Calculated properties

* TaSi6C7 (R3m): HSE06 hybrid DFT E_form -0.18 eV/atom
* intermetallic Ca4ZnCu5Al2 (Amm2): DFT (PBEsol) E_form -0.21 eV/atom